Simulation summary

HSE06-D3(BJ)//r2SCAN+rVV10 run on β-Si3N4(0001) surface with 6.0 NH2 and 6.0 NH groups per nm², etch step (*N)2(*NH)SiF + HF(g) + HF(g) → (*N)(*NH)SiF2 + *NH + HF(g) (HF breaking the Si-N back bond (to *N), with a second HF as the proton's relay), surface area of 1.50 nm² per cell (remark: not checked against measurements; a better way to the gas may need less) finished: product desorption energy = 0.32 eV